Simulation summary

## gas-phase dissociative electron attachment e⁻ + HfF4(OMe2) → HfF3(OMe2)⁻ + F
r2SCAN-D4//ωB97X-D3(BJ) results
remark: not checked against measurements
0 K thermochemical threshold energy: 6.53 eV

## gas-phase dissociative ionization e⁻ + FeCpEt(CO) → FeCpEt + CO⁺ + 2 e⁻
r2SCAN-D4//ωB97X-D3(BJ) results
remark: not checked against measurements; a ground state's spin is unsure
0 K thermochemical threshold energy: 15.60 eV

## dissociative attachment process e + RhOI → I + RhO⁻ in the gas phase
ωB97M-V//ωB97X-D3(BJ) results
remark: not checked against measurements
0 K thermochemical threshold energy: 0.91 eV

## the gas-phase dissociative ionization e⁻ + GeMeEt → GeMe⁺ + C2H5 + 2 e⁻
PBE0-D3(BJ)//ωB97X-D3(BJ) results
remark: not checked against measurements
0 K thermochemical threshold energy: 9.49 eV

## electron-induced loss of a singly charged hydrogen cation from gas-phase GeHBr₃ leaving neutral GeBr₃ and 2 free electrons
B2GP-PLYP-D3(BJ)//ωB97X-D3(BJ) results
remark: not checked against measurements
0 K thermochemical threshold energy: 16.65 eV

## gas-phase dissociative electron attachment e⁻ + YMe2(OH) → YMe(OH) + CH3⁻
PBE0-D3(BJ)//ωB97X-D3(BJ) results
remark: not checked against measurements
0 K thermochemical threshold energy: 2.71 eV

## the gas-phase ion-pair formation e⁻ + HfCl3(NiPr2) → HfCl2(NiPr2)⁺ (rearranged) + Cl⁻ + e⁻
r2SCAN-D4//ωB97X-D3(BJ) results
remark: not checked against measurements
0 K thermochemical threshold energy: 7.90 eV

## gas-phase dissociative electron attachment e⁻ + MeNHNH2 → NH2NHCH2⁻ (as loosely held pieces) + H, parent molecule: methylhydrazine
B2GP-PLYP-D3(BJ)//ωB97X-D3(BJ) results
remark: not checked against measurements
0 K thermochemical threshold energy: 2.42 eV